Computed values

Task: estimate the r²SCAN result for the (0001) surface of LaAuGe (P63mc) (ending in half a plane of La over Au).
Answer: E_vac − E_F 1.93 eV

Task: estimate the r²SCAN result for a (0 0 1)-oriented surface of tetragonal Ir2HoSi2 (I4/mmm) (top layer a half layer of Ho, then Si).
Answer: E_vac − E_F 2.94 eV

Task: estimate the r²SCAN result for a (0 0 1)-oriented surface of monoclinic GaZn3Ca2 (Cm) (top layer Ca, then Zn).
Answer: E_vac − E_F 2.83 eV

Q: What does r²SCAN give for a (1 1 0)-oriented surface of isoferroplatinum (Pt3Fe) (top layer a half layer of FePt, then 2 Pt)?
A: The E_vac − E_F is 5.00 eV.

Task: estimate the r²SCAN result for a (0 1 2)-oriented surface of monoclinic Hf3ScSi4 (Pm) (top layer 2 Si, then ScHf).
Answer: E_vac − E_F 4.19 eV

Task: estimate the r²SCAN result for a (2 1 1)-oriented surface of cubic Ru4CeP12 (Im-3) (top layer a half layer of P, then P, P, P and Ru2P2).
Answer: E_vac − E_F 4.96 eV

Q: What does r²SCAN give for a (0 1 0)-oriented surface of orthorhombic AlLa4Si3 (Pmm2) (top layer La2Si2, then La2AlSi)?
A: The E_vac − E_F is 3.08 eV.

Task: estimate the r2SCAN+rVV10 result for a (0001)-oriented surface of hexagonal La5Sb3Br (P63/mcm) (top layer 2 La (out of La2Br), then La3Sb3).
Answer: E_vac − E_F 2.45 eV

Q: What does r²SCAN give for a (0 1 0)-oriented surface of orthorhombic Al3Cu3Zr2Sc (Amm2) (top layer a half layer of ScCuAl, then Al)?
A: The E_vac − E_F is 3.94 eV.

Task: estimate the r²SCAN result for a (11-21)-oriented surface of hexagonal Mn3Ti3SiAs2 (P-62m) (top layer 2 As, then 2 Ti).
Answer: E_vac − E_F 4.31 eV

Task: estimate the r²SCAN result for a (1 0 0)-oriented surface of tetragonal Cr3B2 (P4/mbm) (top layer B, then Cr).
Answer: E_vac − E_F 4.83 eV

Q: What does r²SCAN give for a (1 1 4)-oriented surface of tetragonal GaPd4Mg3 (I4/mmm) (top layer GaPd4Mg3, then GaPd4Mg3)?
A: The E_vac − E_F is 4.27 eV.

Q: What does r²SCAN give for a (0 0 1)-oriented surface of tetragonal Pd2LaSbP (P4/nmm) (top layer a half layer of La, then Pd)?
A: The E_vac − E_F is 1.92 eV.

Q: What does r²SCAN give for a (1 1 1)-oriented surface of C15 Co2Sc (top layer Co, then Sc)?
A: The E_vac − E_F is 3.42 eV.

Q: What does r²SCAN give for the (100) surface of Tm2MgGe2 (P4/mbm) (ending in Mg over Ge)?
A: The E_vac − E_F is 3.93 eV.

Q: What does r²SCAN give for a (0 0 1)-oriented surface of orthorhombic Al3AgSc4 (Pmmm) (top layer ScAl, then ScAl and ScAl)?
A: The E_vac − E_F is 3.76 eV.